Simulation summary

cubic aluminum arsenide AlAs (F-43m), under equibiaxial tensile strain in the (111) plane, relaxed along the normal by r²SCAN => normal stress σ along the in-plane [1-10] direction at the highest point of the stress-strain curve (σ > 0 in tension) 14.6 GPa, in-plane normal stress perpendicular to [1-10] at maximum stress (tension positive) 14.6 GPa, shortest Al–As bond length at peak stress among bonds present in the unstrained crystal 2.44 angstrom, max. Al-As interatomic distance at max. stress (zero-strain neighbor list) 2.85 angstrom
hexagonal Co (P63/mmc), uniaxial deformation normal to the (11-20) planes, Poisson effect suppressed by GGA-PBEsol (remark: past the first instability in PBEsol) => normal stress σ along the in-plane [0001] direction at the highest point of the stress-strain curve (σ > 0 in tension) 35.4 GPa, in-plane normal stress perpendicular to [0001] at maximum stress (tension positive) 38.6 GPa, shortest interatomic distance d(Co–Co) at the highest stress for pairs that were neighbours before straining 2.75 angstrom, largest separation of initially neighboring cobalt atoms at the highest stress reached 3.78 angstrom
ZrN (Fm-3m), in uniaxial strain normal to (111), lateral lattice held by r²SCAN (remark: past the first instability in r2SCAN) => normal stress σ along the in-plane [1-10] direction at the highest point of the stress-strain curve (σ > 0 in tension) 11.5 GPa, in-plane normal stress perpendicular to [1-10] at maximum stress (tension positive) 11.5 GPa, shortest Zr–N bond length at peak stress among bonds present in the unstrained crystal 2.68 angstrom, max. Zr-N interatomic distance at max. stress (zero-strain neighbor list) 2.68 angstrom